Relaxed structures from a DFT study of Ga on Hf's site near the interface of amorphous HfO2 on amorphous InGaZn4O7

They can include metastable forms and reference structures, such as a clean host or a free molecule. Learned potentials proposed many of the starting structures, and made any amorphous part.

A periodic cell (Ga12Hf39In11O157Zn44, net moment 1 μB), relaxed in HSE06:
263
Lattice="11 0 0 0 11 0 0 0 26.5684" pbc="T T T"
O 4.425 8.604 0.092
O 10.967 7.11 0.54
O 2.974 6.473 0.627
In 1.472 2.52 0.827
O 6.8 8.975 0.886
O 9.735 9.498 0.869
Zn 0.175 10.793 1.028
Zn 7.351 7.101 1.081
O 6.18 5.541 1.294
Zn 2.874 8.379 1.35
Zn 5.895 1.799 1.403
O 1.31 4.481 1.459
O 1.886 9.976 1.45
In 8.004 10.522 1.53
O 5.168 10.982 1.489
Zn 4.423 6.009 1.932
O 10.868 1.588 2.004
Zn 3.331 0.077 2.155
O 7.82 1.442 2.246
Zn 10.182 7.914 2.174
O 2.619 1.874 2.468
Zn 5.563 9.183 2.451
O 5.376 3.238 2.569
Ga 9.303 2.359 2.748
O 8.884 4.117 2.688
Zn 6.904 4.364 2.693
O 8.437 7.237 2.77
O 4.266 7.835 2.802
Zn 1.48 5.185 3.209
O 3.46 5.465 3.619
O 7.066 9.968 3.554
Zn 0.984 1.853 3.712
In 3.727 3.222 3.732
O 0.113 6.502 3.67
O 10.274 9.162 3.925
O 3.983 10.572 4.007
In 9.031 5.696 4.121
Zn 5.781 0.215 4.395
O 1.726 3.542 4.432
Zn 8.209 8.647 4.38
O 9.954 1.872 4.485
Ga 3.703 7.143 4.485
O 7.067 4.88 4.616
O 2.208 8.34 4.618
Zn 10.13 10.934 4.72
Ga 0.412 7.939 4.788
O 5 2.081 5.04
O 1.279 0.312 5.105
Ga 2.739 10.041 5.183
Zn 6.343 3.375 5.504
O 8.259 7.192 5.661
O 5.049 7.418 5.684
Zn 1.002 4.655 5.93
O 10.004 4.945 5.86
Zn 9.542 3.045 6.088
Zn 6.506 6.151 6.077
O 8.91 10.456 6.138
O 2.256 6.025 6.43
O 6.014 10.863 6.381
O 0.042 7.935 6.58
Ga 1.18 1.337 6.668
O 7.751 2.432 6.747
Zn 4.658 1.304 6.775
Zn 5.345 9.001 6.776
O 0.423 2.965 6.935
O 5.349 4.532 6.904
O 3.331 9.575 6.891
Ga 7.675 0.524 6.961
In 9.442 6.562 7.317
O 2.843 1.163 7.439
Zn 10.162 9.565 7.375
Zn 3.678 5.276 7.504
Zn 1.894 7.557 7.648
O 0.157 0.254 7.75
O 7.622 5.537 7.999
In 6.571 3.67 8.435
O 6.328 8.354 8.379
O 5.245 2.025 8.506
Ga 2.654 10.45 8.482
Zn 0.637 3.894 8.724
O 10.671 5.585 8.736
O 7.691 0.266 8.769
O 9.383 8.397 8.771
O 2.599 4.131 8.938
O 3.501 6.887 8.899
O 1.479 9.051 8.87
Zn 3.32 2.344 9.219
Ga 0.249 0.92 9.47
Zn 4.619 8.363 9.495
Zn 5.73 0.545 9.64
In 6.723 6.472 9.614
O 4.184 10.256 9.621
O 10.692 2.591 9.823
In 7.694 9.35 9.819
O 2.044 0.752 9.861
O 5.357 4.898 10.042
In 10.928 8.95 10.308
Zn 8.256 1.356 10.444
O 7.366 3.124 10.41
O 10.115 10.881 10.418
In 3.31 5.5 10.471
Ga 10.259 5.934 10.466
O 8.412 6.132 10.883
O 6.053 7.987 10.881
O 4.08 2.09 11.051
O 0.494 7.135 11.093
O 6.902 10.986 11.112
Zn 5.571 3.354 11.378
O 8.915 8.88 11.511
Zn 8.405 4.283 11.637
In 3.307 10.983 11.554
O 10.401 4.567 11.716
Zn 10.755 2.643 11.781
O 1.57 9.805 11.963
O 2.278 4.616 12.08
O 3.704 6.907 12.101
Zn 2.044 7.955 12.185
O 9.073 1.611 12.313
Zn 9.4 10.625 12.274
Zn 2.742 2.687 12.387
Zn 8.284 7.388 12.551
Ga 5.155 7.957 12.594
O 4.694 9.742 12.594
O 1.016 1.844 12.971
Zn 6.345 10.792 12.957
Zn 0.526 5.474 13.076
O 5.138 4.05 13.166
O 3.687 0.943 13.47
O 6.54 7.079 13.465
O 8.152 4.116 13.563
Zn 3.472 5.154 13.612
Zn 1.017 10.876 13.71
O 6.492 1.643 13.751
Ga 8.214 2.286 13.844
O 1.386 7.128 13.799
O 9.557 6.67 13.868
O 10.146 9.983 13.933
Zn 6.462 5.116 14.007
Zn 10.737 8.139 14.345
O 2.964 3.23 14.376
O 7.091 9.685 14.398
O 10.899 4.246 14.637
Zn 4.058 10.274 14.623
Hf 4.788 2.261 14.679
O 4.486 8.222 14.742
O 2.158 9.751 14.923
Hf 1.155 2.718 14.971
O 9.103 1.464 15.22
Hf 9.256 5.28 15.334
O 3.115 5.767 15.447
Hf 2.573 7.714 15.457
Hf 8.708 10.33 15.454
O 0.88 0.899 15.599
O 7.244 5.915 15.634
Hf 6.46 7.868 15.594
O 4.767 0.701 16.003
O 5.125 3.775 16.045
O 8.437 8.338 16.14
O 8.195 3.791 16.234
O 0.632 7.954 16.16
O 10.23 9.977 16.658
O 1.86 3.316 16.784
O 7.59 0.43 16.9
Hf 1.284 10.282 16.856
Hf 3.418 4.635 17.134
O 9.822 6.01 17.108
O 5.379 6.599 17.064
O 5.778 9.12 17.062
O 2.869 8.779 17.217
Hf 8.801 2.161 17.252
Hf 6.607 4.758 17.416
Hf 10.104 8.002 17.48
Hf 5.682 0.112 17.754
O 1.983 0.696 18.023
O 10.286 3.515 18.069
O 10.195 1.028 18.283
O 2.958 6.221 18.293
Hf 4.447 7.979 18.256
O 7.356 2.901 18.395
Hf 0.959 2.289 18.48
O 4.916 4.298 18.513
O 0.324 9.388 18.663
O 7.718 5.848 18.758
O 8.772 8.667 18.902
O 7.45 0.151 19.012
O 5.163 1.61 19.088
O 4.685 9.934 19.077
O 2.371 3.767 19.169
Hf 9.592 5.119 19.208
O 0.291 6.813 19.289
Hf 9.483 10.559 19.557
O 5.669 7.45 19.844
Hf 4.206 3.136 20.065
Hf 1.893 5.643 20.054
Hf 7.694 7.704 20.292
Hf 7.2 2.023 20.351
O 8.693 3.682 20.447
Hf 1.132 8.753 20.364
O 0.73 1.966 20.485
O 2.424 10.257 20.526
O 2.822 7.544 20.553
Ga 4.325 10.845 20.639
O 9.014 1.143 20.744
O 0.011 4.644 20.703
O 9.031 6.419 20.929
O 10.927 10.33 21.043
O 5.899 3.435 21.095
O 6.148 0.442 21.241
O 3.471 1.501 21.16
O 3.555 4.933 21.166
O 8.435 9.52 21.241
Hf 10.11 2.71 21.508
Hf 4.719 7.46 21.67
Hf 1.681 0.654 21.812
O 4.664 9.472 21.951
O -0.001 7.989 22.058
O 6.739 8.059 22.142
O 1.42 5.95 22.294
Hf 10.253 5.873 22.45
O 7.767 2.47 22.622
O 5.798 5.931 22.604
Hf 6.553 10.108 22.676
Hf 9.898 9.853 22.824
O 10.891 1.147 22.888
O 1.786 3.258 22.947
Hf 6.565 4.095 22.949
O 1.696 9.714 23.008
Hf 2.986 4.703 23.11
O 10.326 3.912 23.152
O 3.567 7.229 23.336
O 8.31 5.487 23.424
Hf 1.546 7.703 23.469
O 8.291 10.874 23.516
O 4.655 3.517 23.625
O 2.366 1 23.783
O 8.878 8.256 23.766
Hf 7.14 7.101 24.058
O 5.748 0.587 24.16
Hf 0.58 2.445 24.445
O 10.976 6.702 24.474
O 6.059 8.882 24.476
Hf 7.772 1.506 24.604
O 10.819 9.651 24.715
Hf 4.075 1.898 24.817
O 7.224 3.577 24.93
Zn 9.18 4.121 24.86
O 2.472 5.673 24.852
O 9.569 2.08 25.036
Hf 1.873 10.427 24.993
O 5.629 6.109 25.217
O 2.181 8.405 25.277
Hf 3.938 7.143 25.437
O 2.429 2.892 25.589
Hf 9.872 8.093 25.629
O 3.704 0.029 25.718
O 0.02 4.083 25.714
O 8.203 7.019 25.889
O 0.836 0.879 26.031
Hf 5.582 10.173 26.024
Zn 5.944 4.399 26.222
O 7.299 0.373 26.262
O 5.156 2.592 26.329
Hf 1.105 5.633 26.382

A periodic cell (Ga12Hf39In11O157Zn44, charge -1), relaxed in HSE06:
263
Lattice="11 0 0 0 11 0 0 0 26.5684" pbc="T T T"
O 4.416 8.611 0.107
O 10.962 7.119 0.538
O 2.964 6.488 0.636
In 1.466 2.522 0.827
O 6.803 8.975 0.88
O 9.735 9.505 0.858
Zn 0.186 10.787 1.026
Zn 7.353 7.101 1.073
O 6.178 5.545 1.305
Zn 5.902 1.794 1.39
Zn 2.863 8.386 1.355
O 1.31 4.485 1.458
O 1.867 9.967 1.536
In 8.004 10.524 1.525
O 5.163 10.981 1.498
Zn 4.419 6.023 1.928
O 10.87 1.591 2.004
Zn 3.331 0.078 2.168
Zn 10.181 7.922 2.166
O 7.825 1.438 2.26
Zn 5.565 9.181 2.44
O 2.62 1.879 2.468
O 5.388 3.225 2.575
O 8.886 4.117 2.695
Zn 6.904 4.365 2.698
Ga 9.307 2.358 2.752
O 8.44 7.237 2.769
O 4.271 7.837 2.812
Zn 1.485 5.184 3.208
O 3.464 5.464 3.619
O 7.067 9.964 3.552
Zn 0.988 1.852 3.713
In 3.734 3.222 3.729
O 0.116 6.497 3.673
O 10.274 9.159 3.924
O 3.985 10.579 4.02
In 9.032 5.699 4.124
Zn 5.786 0.213 4.393
O 1.73 3.542 4.434
Zn 8.21 8.646 4.381
O 9.961 1.871 4.488
Ga 3.709 7.141 4.489
O 7.068 4.88 4.622
O 2.211 8.336 4.626
Zn 10.134 10.931 4.723
Ga 0.413 7.937 4.786
O 5.003 2.082 5.042
O 1.277 0.309 5.106
Ga 2.738 10.039 5.186
Zn 6.347 3.373 5.51
O 8.261 7.191 5.662
O 5.051 7.413 5.693
Zn 1.003 4.655 5.931
O 10.004 4.944 5.863
Zn 9.544 3.044 6.092
Zn 6.509 6.148 6.091
O 8.912 10.45 6.137
O 2.257 6.02 6.434
O 6.019 10.86 6.38
O 0.042 7.931 6.577
Ga 1.181 1.337 6.669
O 7.755 2.429 6.746
Zn 4.659 1.298 6.772
Zn 5.346 8.998 6.787
O 0.426 2.966 6.936
O 5.348 4.528 6.908
O 3.335 9.573 6.892
Ga 7.679 0.52 6.965
In 9.441 6.565 7.326
O 2.843 1.159 7.436
Zn 10.167 9.562 7.381
Zn 3.679 5.274 7.517
O 0.149 0.259 7.745
Zn 1.893 7.55 7.653
O 7.617 5.539 8.003
In 6.564 3.671 8.445
O 6.328 8.348 8.384
O 5.245 2.021 8.501
Ga 2.655 10.443 8.484
Zn 0.638 3.891 8.731
O 10.667 5.579 8.742
O 7.694 0.263 8.77
O 9.384 8.389 8.767
O 2.6 4.127 8.943
O 3.497 6.881 8.903
O 1.467 9.051 8.857
Zn 3.319 2.339 9.225
Ga 0.249 0.913 9.472
Zn 4.622 8.349 9.511
Zn 5.725 0.543 9.641
In 6.733 6.463 9.636
O 4.185 10.245 9.617
O 10.693 2.585 9.822
In 7.693 9.344 9.823
O 2.046 0.745 9.856
O 5.357 4.891 10.043
In 10.935 8.94 10.32
O 7.365 3.127 10.412
O 10.115 10.868 10.409
Zn 8.243 1.356 10.46
In 3.31 5.495 10.484
Ga 10.26 5.924 10.477
O 8.418 6.119 10.898
O 6.058 7.982 10.889
O 4.088 2.075 11.045
O 0.503 7.122 11.092
O 6.894 10.983 11.108
Zn 5.574 3.345 11.39
O 8.919 8.861 11.503
In 3.317 10.968 11.558
Zn 8.41 4.271 11.662
O 10.409 4.555 11.72
Zn 10.751 2.628 11.784
O 1.578 9.79 11.943
O 2.292 4.596 12.089
O 3.704 6.912 12.086
Zn 2.045 7.945 12.21
O 9.066 1.605 12.316
Zn 9.395 10.618 12.263
Zn 2.758 2.666 12.405
Zn 8.287 7.392 12.586
Ga 5.154 7.946 12.613
O 4.699 9.729 12.591
O 1.025 1.823 12.951
Zn 6.34 10.798 12.962
Zn 0.515 5.465 13.102
O 5.132 4.027 13.173
O 3.726 0.929 13.461
O 6.53 7.031 13.461
O 8.157 4.101 13.576
Zn 3.463 5.107 13.637
Zn 1.025 10.841 13.705
O 6.526 1.635 13.783
O 1.386 7.112 13.817
Ga 8.26 2.276 13.908
O 9.552 6.646 13.898
O 10.177 9.963 13.891
Zn 6.464 5.081 14.029
O 7.151 9.607 14.286
O 2.948 3.187 14.397
Zn 10.733 8.119 14.368
O 10.906 4.249 14.632
Hf 4.799 2.237 14.705
O 4.492 8.212 14.743
Zn 4.054 10.268 14.653
O 2.168 9.696 14.906
Hf 1.118 2.675 14.962
O 9.313 1.522 15.205
Hf 9.256 5.232 15.371
O 3.115 5.748 15.446
Hf 8.704 10.353 15.39
Hf 2.571 7.696 15.486
O 0.969 0.838 15.562
O 7.259 5.9 15.645
Hf 6.477 7.857 15.576
O 4.73 0.704 16.035
O 5.119 3.779 16.049
O 8.436 8.357 16.125
O 8.181 3.733 16.242
O 0.63 7.949 16.187
O 7.47 0.523 16.502
O 10.216 9.995 16.62
O 1.809 3.31 16.771
Hf 1.283 10.275 16.863
O 5.399 6.648 17.05
O 5.829 9.159 17.029
Hf 3.386 4.616 17.139
O 9.806 6.021 17.131
O 2.884 8.799 17.23
Hf 8.693 2.045 17.302
Hf 6.603 4.756 17.425
Hf 10.061 8.037 17.471
Hf 5.816 0.163 17.733
O 1.961 0.7 18.022
O 10.254 3.509 18.108
Hf 4.501 8.043 18.225
O 10.212 1.036 18.267
O 2.936 6.227 18.258
O 7.348 3.034 18.434
Hf 0.943 2.301 18.468
O 4.898 4.325 18.505
O 0.283 9.408 18.645
O 7.702 5.893 18.78
O 7.624 0.465 18.907
O 8.714 8.714 18.892
O 5.187 1.627 19.072
O 2.38 3.775 19.142
O 4.809 9.959 19.07
Hf 9.551 5.081 19.215
O 0.319 6.867 19.33
Hf 9.416 10.618 19.556
O 5.648 7.442 19.84
Hf 1.901 5.666 20.027
Hf 4.222 3.134 20.05
Hf 7.676 7.691 20.273
Hf 1.102 8.75 20.336
Hf 7.224 2.007 20.372
O 0.76 1.973 20.483
O 8.691 3.679 20.509
O 2.437 10.243 20.483
O 2.805 7.543 20.568
Ga 4.341 10.85 20.613
O 0.01 4.658 20.695
O 9.05 1.151 20.843
O 9.032 6.433 20.926
O 10.931 10.334 21.039
O 3.471 1.497 21.138
O 5.894 3.446 21.095
O 3.545 4.939 21.16
O 8.406 9.539 21.248
O 6.128 0.459 21.276
Hf 10.166 2.72 21.513
Hf 4.698 7.461 21.662
Hf 1.696 0.629 21.785
O 4.659 9.469 21.939
O 10.982 8.004 22.067
O 6.729 8.05 22.133
O 1.406 5.96 22.308
Hf 10.251 5.88 22.438
O 5.769 5.935 22.62
O 7.699 2.445 22.664
Hf 6.546 10.105 22.665
Hf 9.874 9.867 22.798
O 10.918 1.152 22.894
Hf 6.549 4.095 22.949
O 1.777 3.283 22.96
O 1.733 9.717 22.988
Hf 2.985 4.724 23.103
O 10.321 3.919 23.16
O 3.552 7.23 23.339
O 8.296 5.488 23.414
Hf 1.533 7.718 23.46
O 8.276 10.867 23.542
O 4.644 3.521 23.634
O 2.387 1.008 23.764
O 8.863 8.259 23.763
Hf 7.128 7.1 24.049
O 5.73 0.581 24.189
Hf 0.58 2.453 24.445
O 10.974 6.704 24.481
O 6.034 8.876 24.478
Hf 7.76 1.516 24.604
O 10.829 9.639 24.681
Hf 4.072 1.898 24.816
O 7.222 3.593 24.95
Zn 9.171 4.127 24.86
O 2.48 5.669 24.869
O 9.564 2.082 25.032
Hf 1.872 10.436 24.96
O 5.621 6.12 25.232
O 2.178 8.419 25.275
Hf 3.931 7.156 25.436
O 2.419 2.885 25.595
Hf 9.868 8.096 25.612
O 3.685 0.031 25.734
O 0.011 4.086 25.724
O 8.202 7.015 25.884
O 0.835 0.867 26.027
Hf 5.571 10.179 26.018
Zn 5.936 4.407 26.226
O 7.276 0.391 26.282
O 5.142 2.603 26.337
Hf 1.099 5.639 26.378

A periodic cell (Ga12Hf39In11O157Zn44, charge +3), relaxed in HSE06:
263
Lattice="11 0 0 0 11 0 0 0 26.5684" pbc="T T T"
O 4.373 8.61 0.127
O 10.947 7.114 0.503
O 2.95 6.461 0.614
O 9.724 9.501 0.818
In 1.503 2.486 0.869
O 6.76 8.971 0.916
Zn 7.339 7.107 1.118
Zn 0.191 10.769 1.062
O 6.178 5.545 1.291
Zn 5.905 1.796 1.439
O 1.288 4.454 1.463
Zn 2.866 8.358 1.452
O 1.87 9.952 1.537
O 5.16 10.985 1.516
In 7.995 10.498 1.56
O 10.891 1.567 2.002
Zn 4.428 6.016 1.952
Zn 3.327 0.05 2.21
Zn 10.195 7.904 2.16
O 7.839 1.426 2.25
O 2.647 1.859 2.488
Zn 5.542 9.152 2.532
O 5.406 3.24 2.578
Ga 9.323 2.354 2.737
O 8.914 4.114 2.656
Zn 6.935 4.367 2.678
O 8.453 7.235 2.766
O 4.239 7.799 2.855
Zn 1.486 5.164 3.21
O 3.465 5.42 3.597
O 0.13 6.509 3.64
O 7.069 9.956 3.57
Zn 0.999 1.845 3.73
In 3.756 3.217 3.739
O 10.269 9.166 3.903
O 4.021 10.554 4.041
In 9.076 5.681 4.101
Zn 5.81 0.233 4.409
O 1.748 3.527 4.432
Zn 8.229 8.632 4.374
O 9.978 1.877 4.476
O 7.122 4.873 4.598
Ga 3.633 7.049 4.578
O 2.202 8.345 4.591
Zn 10.148 10.94 4.698
Ga 0.414 7.95 4.764
O 5.042 2.084 5.044
O 1.3 0.301 5.106
Ga 2.748 10.019 5.186
Zn 6.392 3.375 5.484
O 8.305 7.177 5.655
O 5.066 7.4 5.672
O 10.08 4.946 5.846
Zn 1.079 4.665 5.912
Zn 6.542 6.158 6.021
Zn 9.597 3.048 6.08
O 8.943 10.468 6.131
O 2.398 6.074 6.271
O 6.034 10.864 6.403
O 0.104 7.937 6.576
Ga 1.225 1.325 6.667
Zn 5.388 8.99 6.717
Zn 4.695 1.328 6.78
O 7.795 2.432 6.751
O 0.481 2.96 6.931
O 5.429 4.544 6.901
O 3.288 9.489 6.909
Ga 7.707 0.524 6.956
In 9.505 6.539 7.29
Zn 10.182 9.558 7.332
O 2.89 1.131 7.439
Zn 3.751 5.301 7.457
Zn 2.02 7.651 7.548
O 0.249 0.2 7.763
O 7.731 5.489 8.02
O 6.378 8.338 8.32
In 6.66 3.649 8.405
O 5.277 2.05 8.522
Ga 2.668 10.444 8.493
Zn 0.68 3.897 8.706
O 10.758 5.617 8.734
O 9.396 8.398 8.748
O 7.734 0.266 8.77
O 3.559 6.876 8.816
O 2.647 4.15 8.912
O 1.558 9.011 8.962
Zn 3.351 2.354 9.211
Zn 4.655 8.362 9.393
Ga 0.303 0.909 9.466
In 6.776 6.478 9.549
Zn 5.779 0.532 9.584
O 4.231 10.251 9.613
O 10.719 2.581 9.782
In 7.711 9.359 9.801
O 2.096 0.758 9.874
O 5.42 4.924 10.08
In 10.896 8.912 10.23
O 7.399 3.103 10.419
In 3.376 5.52 10.421
Ga 10.292 5.94 10.446
Zn 8.281 1.326 10.472
O 10.2 10.877 10.453
O 6.128 8.033 10.799
O 8.449 6.159 10.874
O 6.901 0 11.106
O 4.065 2.128 11.082
O 0.46 7.162 11.19
Zn 5.585 3.338 11.33
In 3.397 0.002 11.529
O 8.946 8.927 11.505
Zn 8.439 4.294 11.569
Zn 10.743 2.632 11.716
O 10.433 4.564 11.683
O 3.739 7.008 11.961
O 2.345 4.65 12.077
Zn 2.083 7.994 12.114
O 1.693 9.867 12.109
O 9.112 1.563 12.345
Zn 9.556 10.606 12.316
Zn 2.694 2.691 12.397
Ga 5.212 8.009 12.438
Zn 8.338 7.423 12.506
O 4.769 9.779 12.66
O 0.987 1.88 12.954
Zn 0.651 5.456 12.982
Zn 6.455 10.823 12.966
O 5.127 4 13.205
O 6.543 7.125 13.388
O 3.664 0.96 13.473
O 8.182 4.159 13.515
Zn 3.446 5.029 13.661
O 6.591 1.656 13.825
Zn 6.491 5.173 13.789
O 1.519 7.153 13.807
Zn 1.201 10.811 13.758
Ga 8.307 2.326 13.851
O 9.507 6.775 13.936
O 10.201 9.908 14.025
Zn 10.849 8.071 14.359
O 7.092 9.631 14.42
O 2.83 3.203 14.512
Hf 4.753 2.269 14.591
O 10.982 4.429 14.574
Zn 4.185 10.295 14.642
O 4.527 8.195 14.8
Hf 0.858 2.62 14.912
O 9.576 2.034 15.191
Hf 9.246 5.26 15.242
O 2.378 9.724 15.168
Hf 2.665 7.654 15.414
O 0.843 0.726 15.509
O 3.179 5.706 15.474
O 7.152 5.901 15.499
Hf 6.463 7.845 15.494
Hf 8.755 10.11 15.502
O 4.844 0.78 15.962
O 4.962 3.624 16.192
O 0.808 8.02 16.25
O 8.082 3.877 16.299
O 8.341 8.325 16.252
O 7.739 0.56 16.476
O 1.59 3.127 16.76
O 10.193 9.907 16.908
Hf 1.219 10.263 16.852
Hf 3.154 4.343 16.962
O 9.768 6.023 17.001
O 5.494 6.718 17.043
Hf 8.828 2.213 17.15
O 5.666 9.457 17.109
Hf 6.496 4.807 17.251
O 3.417 8.583 17.483
Hf 6.019 0.656 17.624
Hf 10.271 7.866 17.641
O 1.869 0.654 18.042
O 10.248 3.527 17.979
O 4.649 9.143 18.026
O 6.994 2.508 18.149
O 2.541 5.983 18.104
O 10.067 1.048 18.342
Hf 0.826 2.22 18.541
O 4.716 4.686 18.517
Hf 4.274 6.917 18.568
O 7.626 5.642 18.656
O 0.717 9.107 18.673
O 8.879 8.556 18.99
O 7.372 0.101 19.094
O 2.282 3.666 19.142
Hf 9.492 5.056 19.127
O 4.895 1.347 19.221
O 0.072 6.556 19.166
Hf 9.292 10.558 19.559
O 5.701 7.303 19.939
Hf 4.136 3.249 20.105
Hf 1.636 5.511 20.076
O 8.658 3.46 20.183
Hf 7.194 1.929 20.371
O 2.903 7.447 20.353
Hf 7.692 7.722 20.396
O 0.61 2.008 20.549
Hf 1.351 8.966 20.501
O 2.598 10.5 20.481
O 10.87 4.586 20.734
Ga 4.369 0.198 20.769
O 8.943 1.027 20.89
O 8.9 6.312 20.93
O 5.902 3.466 20.997
O 10.932 10.378 20.958
O 3.415 4.874 21.131
O 3.403 1.783 21.307
O 8.387 9.5 21.276
O 6.082 0.624 21.484
Hf 9.943 2.699 21.588
Hf 4.71 7.526 21.744
O 4.735 9.558 21.731
Hf 1.639 0.806 21.849
O 10.96 8.02 22.013
O 1.354 5.971 22.233
O 6.695 8.073 22.215
Hf 10.163 5.892 22.482
O 7.837 2.597 22.554
O 5.698 5.928 22.603
O 1.741 9.7 22.842
Hf 9.877 9.913 22.779
Hf 6.527 10.129 22.782
O 10.851 1.127 22.94
Hf 6.501 4.12 22.925
O 1.678 3.263 22.985
Hf 2.901 4.693 23.124
O 10.233 3.953 23.173
O 3.478 7.288 23.299
O 8.223 5.535 23.425
Hf 1.437 7.715 23.489
O 8.265 10.945 23.512
O 4.59 3.525 23.605
O 2.381 1.01 23.77
O 8.795 8.35 23.8
Hf 7.095 7.122 24.131
O 5.718 0.604 24.216
O 10.867 6.706 24.426
Hf 0.512 2.458 24.52
O 5.95 8.912 24.481
O 10.881 9.585 24.597
Hf 7.719 1.516 24.676
O 2.377 5.722 24.811
Hf 4.061 1.92 24.859
O 7.165 3.589 24.893
Zn 9.115 4.15 24.887
Hf 1.869 10.449 24.945
O 9.516 2.098 25.078
O 5.569 6.136 25.224
O 2.165 8.447 25.246
Hf 3.874 7.179 25.451
O 2.388 2.91 25.606
Hf 9.83 8.132 25.63
O 3.658 0.052 25.748
O 10.961 4.104 25.712
O 8.178 7.03 25.905
O 0.818 0.849 26.009
Hf 5.528 10.182 26.107
Zn 5.915 4.423 26.238
O 7.29 0.36 26.283
O 5.158 2.6 26.346
Hf 1.078 5.615 26.418
